{"compound": "Sc3Co4Si4", "space_group": "No. 71", "method": "DFT (PBEsol)", "formation enthalpy [eV per atom]": -0.83}
{"compound": "ZrAu2Al", "space_group": "No. 194", "method": "LAK", "remark": "doubtful: it includes the strain energy of another functional's geometry", "formation enthalpy [eV per atom]": -0.46}
{"compound": "NbMnGa", "space_group": "I4mm", "method": "MACE-MPA-0 (machine-learned potential)", "formation enthalpy [eV per atom]": -0.17}
{"compound": "La4RhLi3", "space_group": "No. 25", "method": "DFT (PBEsol)", "formation enthalpy [eV per atom]": -0.05}